Calculated properties

Q: What does PBEsol, quasi-harmonic to first order give for alpha-terbium metaborate?
A: The PBEsol linear thermal expansion coefficient along the c axis at 300 K is 13.1 10⁻⁶/K.